Computed values

r2SCAN+rVV10 gives ScTi4P5 in R-3m, no. 166 a density of 4.06 g/cm3, a formation energy with respect to competing phases of 33 meV/atom, an E_coh of 5.54 eV per atom and a total DOS at the Fermi energy of 0.58 per eV per atom.